Simulation summary

At the r2SCAN level, GaPTe2 [R-3m] shows a reflectance R at λ = 589 nm of 80.54 %, a n(589 nm) of 2.333, an Im(ñ) at 589 nm of 6.071, a n(193 nm) of 1.566 and an Im(ñ) at 193 nm of 1.764.
According to r2SCAN, Ta4NbV2 [Cmmm] has an electronic DOS in a window of about ±0.4 eV centered on the Fermi energy of 0.903 states/eV per atom, a maximum zone-centre vibrational frequency of the computational cell of 327.1 cm^-1 and an energy of mixing ΔE_mix (reference states: Ta4V3 and Ta4Nb3, both in space group P6/mmm) of -2.637 meV per atom.
According to r2SCAN+D3(BJ), silica [I-4] has an average high-frequency dielectric constant of 2.088, a directionally averaged long-wavelength refractive index of 1.445 and a ne − no of 0.002. Experimentally, SiO2 (phase not stated) has an electronic permittivity of 2.3 (square of refractive index). Experimentally, SiO2 (quartz (amethyst), P3121) has a size of the birefringence of 0.009 (single crystal). Experimentally, SiO2 (quartz) has a refractive index of 1.544 (at 589 nm, uniaxial crystal).
According to r2SCAN, NaBaCaAgBr6 [R3] has an ε(0) of 7.2.
At the HISS level, ZrOsSn [P-62m] shows a theoretical band-gap energy of 0.00 eV.
According to PET-OMat-S+D3(BJ) (machine-learned potential), AsCl2Br [P1] has a lowest ω_opt(Γ) (< 0 if imaginary) of 47.64 cm^-1.
According to r2SCAN, Nb3WB4 [Cm] has an average nearest-neighbor distance at the 7-coordinate W site of 2.405 Å.
According to PET-OMat-S (machine-learned potential), ordered PbSe0.2Te0.8 [C2/m] (ε_biax = +3% in the (010) plane) has a strain-induced change in total energy of 12.20 meV per atom and an average in-plane normal stress (+ tensile, − compressive) of 1.834 GPa.
According to r2SCAN, Mg2VN3 [C2/c] has a theoretical band-gap energy of 0.72 eV.
According to HSE06, ordered Sn0.6Si0.4 [I4_1/amd] (remark: doubtful) has a theoretical band-gap energy of 0.21 eV.
At the SevenNet-0 (machine-learned potential) level, Ca2Ag2Al [Immm] shows a lowest ω_opt(Γ) (< 0 if imaginary) of 68.68 cm^-1.
At the PET-OMAD-S (machine-learned potential) level, Zn3Se2Te [P3m1] shows a B0 of 57 GPa.
At the PET-OMat-S (machine-learned potential) level, SrAu4Sb [F-43m] (remark: without LO-TO splitting) shows a highest phonon wavenumber at q = 0 (without LO–TO splitting) of 166 cm^-1.
According to LDA, Zr2TiSe6 [C2/m] has an electronic DOS in a window of about ±0.2 eV centered on the Fermi energy of 0.170 states/eV per atom.
According to r2SCAN, GaAlBSb3 [C222_1] has a conduction-band effective mass of 0.30 m_e.
At the AM05 level, RbTlPdF3Br [Pm] shows a ΔHf of -1.55 eV per atom.